DFT results

We ran RPBE on rescaled r2SCAN geometries on the Ru-S pair (Ru on Mo's site and S on Mo's site) in molybdenum (space group Im-3m, No. 229) (108 sites, pair separation 3.00 Å, site-to-site distance 2.73 Å, zero shared host neighbours) (remark: the same calculation in r2SCAN missed its lab check on indium's pairs in Cu and Ag) and found that its binding energy (positive if they attract) is 0.323 eV. We ran r2SCAN on the Cu-O pair (Cu on Ru's site and interstitial O) in ruthenium (space group P6_3/mmc, No. 194) (supercell of 96 sites, d_pair = 1.80 Å, no host neighbors in common, CN(O–Ru) = 3) (remark: not checked against measurements; the interaction reaches far, so further shells and periodic images may matter) and found that its binding energy (positive if they attract) is 0.525 eV. When the Mg-P pair (Mg on Cu's site and P on Cu's site) in Cu (space group Fm-3m) (108-site supercell, 4.40 Å apart, on lattice sites 4.37 Å apart, sharing 2 host neighbours) is calculated with PBEsol on rescaled r2SCAN geometries (remark: the same calculation in r2SCAN missed its lab check on indium's pairs in Cu and Ag), the binding energy (positive if they attract) is 0.002 eV.